First-principles data

According to PBE+D3(BJ), Sn4S5Se3 in Pm (remark: doubtful) has a direction-averaged hole mass m_h (harmonic mean) of 0.442 m0.
According to rev-vdW-DF2, Pb2Ge2SSeTe2 in Pmm2 (remark: doubtful: the gap is so narrow that the bands may be inverted) has a direction-averaged hole mass m_h (harmonic mean) of 0.215 m0.
At the DFT (r2SCAN) level, CsKNaAlH6 in F-43m shows a direction-averaged hole mass m_h (harmonic mean) of 1.132 m0 and an excess enthalpy over a mechanical mixture of Fm-3m Cs2NaAlH6 and Fm-3m K2NaAlH6 of 12.99 meV atom⁻¹.
According to PBE+D3(BJ), a sheet of CdMgCl4 in C2/m (3 layers) (remark: doubtful) has a direction-averaged hole mass m_h (harmonic mean) of 1.786 m0.
According to PBE+D3(BJ), a sheet of BiSbSeTe2 in R3m (3 layers) (remark: doubtful: the gap is so narrow that the bands may be inverted) has a direction-averaged hole mass m_h (harmonic mean) of 0.278 m0.
According to DFT (PBEsol), MgZnSiS4 in Imma has a direction-averaged hole mass m_h (harmonic mean) of 1.038 m0, a VRH shear modulus G of 27.15 GPa, a polycrystalline Young's modulus (Hill) of 73.18 GPa, a frequency of the highest optical mode at Γ in the computed cell of 436.8 cm-1, a Hill-averaged Poisson ratio of 0.347 and a polycrystalline P-wave velocity of 6.074 km s⁻¹.
At the DFT (r2SCAN) level, In2AlGaO6 in Pm (remark: doubtful) shows a direction-averaged hole mass m_h (harmonic mean) of 1.956 m0.
According to rVV10, Ti4PdPt3SnSi3 in R3m has a direction-averaged hole mass m_h (harmonic mean) of 0.774 m0.
According to PBE+D3(BJ), ZrSn3Se3S5 in P1 (remark: doubtful) has a direction-averaged hole mass m_h (harmonic mean) of 0.693 m0.
According to DFT (PBEsol), AlInPAs in I212121 has a direction-averaged hole mass m_h (harmonic mean) of 0.288 m0 and an excess enthalpy over a mechanical mixture of P-4m2 In2PAs and P-4m2 Al2PAs of -0.395 meV atom⁻¹.
At the DFT (r2SCAN) level, In3Ga2P3As2 in Cm shows a direction-averaged hole mass m_h (harmonic mean) of 0.117 m0.
According to DFT (PBEsol), Ti3SiO8 in Immm has a direction-averaged hole mass m_h (harmonic mean) of 1.903 m0 and an excess enthalpy over a mechanical mixture of P42/mnm TiO2 and P42/mnm SiO2 of 40.99 meV atom⁻¹.
At the PBE+D3(BJ) level, WMo2Se6 in Cm shows a direction-averaged hole mass m_h (harmonic mean) of 0.865 m0.
According to r²SCAN+rVV10, Cs4Ag2SbBi in Amm2 has a direction-averaged hole mass m_h (harmonic mean) of 1.544 m0.
At the DFT (PBE) level, ScInGa2O6 in Cm (remark: doubtful) shows a direction-averaged hole mass m_h (harmonic mean) of 1.838 m0.
At the DFT (r2SCAN) level, In3GaSbP3 in R3m shows a direction-averaged hole mass m_h (harmonic mean) of 0.119 m0, a VRH shear modulus G of 33.63 GPa, a polycrystalline Young's modulus (Hill) of 85.79 GPa, a frequency of the highest optical mode at Γ in the computed cell of 312.7 cm-1, an excess enthalpy over a mechanical mixture of P-43m In4SbP3 and P-43m Ga4SbP3 of 15.96 meV atom⁻¹ and a Hill-averaged Poisson ratio of 0.276.
At the DFT (PBEsol) level, Mg4SnSi3N8 in P3m1 (remark: doubtful) shows a direction-averaged hole mass m_h (harmonic mean) of 0.852 m0.
At the DFT (r2SCAN) level, Sc4HfZrO10 in Amm2 shows a direction-averaged hole mass m_h (harmonic mean) of 1.611 m0.
At the DFT (PBE) level, CsPbBrCl2 perovskite in P4/mmm shows a direction-averaged hole mass m_h (harmonic mean) of 0.188 m0.
According to DFT-LDA, Mo4S3Te4Se in Pm has a direction-averaged hole mass m_h (harmonic mean) of 1.596 m0 and an excess enthalpy over a mechanical mixture of Pm Mo4S3Te5 and Pm Mo4S3Se5 of 12.05 meV atom⁻¹.
According to rVV10, MoTe4Br in P-1 (remark: doubtful) has a direction-averaged hole mass m_h (harmonic mean) of 0.818 m0.
At the DFT (PBEsol) level, SnGe2SiO8 in P-1 shows a direction-averaged hole mass m_h (harmonic mean) of 1.341 m0 and an excess enthalpy over a mechanical mixture of C2/m Ge3SiO8 and C2/m Sn3SiO8 of 27.75 meV atom⁻¹.
At the DFT (PBE) level, Li2BaSrB6S12 in P1 (remark: doubtful) shows a direction-averaged hole mass m_h (harmonic mean) of 1.787 m0.
According to DFT (PBEsol), Li8H6O6BrCl in Pm (remark: doubtful) has a direction-averaged hole mass m_h (harmonic mean) of 3.485 m0.
According to BLYP, CsRbSnI6 in F-43m (remark: doubtful: the gap is so narrow that the bands may be inverted) has a direction-averaged hole mass m_h (harmonic mean) of 1.226 m0.
At the PBE+rVV10L level, a two-dimensional structure of HfSSe in P21/m (3-layer slab) shows a direction-averaged hole mass m_h (harmonic mean) of 0.207 m0.
According to DFT (PBEsol), B1 potassium fluoride (remark: doubtful) has a direction-averaged hole mass m_h (harmonic mean) of 2.660 m0.
According to DFT (r2SCAN), Ta2O5 in Pbam (remark: doubtful) has a direction-averaged hole mass m_h (harmonic mean) of 4.513 m0.
At the DFT (PBEsol) level, a two-dimensional structure of WSSe in P-3m1 (2-layer slab) shows a direction-averaged hole mass m_h (harmonic mean) of 0.698 m0.
According to WC, Li9BiSb2 in Immm has a direction-averaged hole mass m_h (harmonic mean) of 0.257 m0.
According to vdW-DF-C09, NaSc3HgSb2As2 in Cmm2 (remark: doubtful: the gap is so narrow that the bands may be inverted) has a direction-averaged hole mass m_h (harmonic mean) of 1.973 m0.
At the LAK level, Ge2COS in Cc shows a direction-averaged hole mass m_h (harmonic mean) of 1.755 m0.